## Sc7Ni2Te2 (Imm2)
r2SCAN results
remark: the magnetic order is undecided
max. atomic moment: 0.09 μ_B
magnetic polarization J: 0.03 T
absolute spin polarisation at the Fermi level: 9 %
magnetic energy difference ΔE = E_other − E_FM (lowest-energy other order): 1 meV per magnetic atom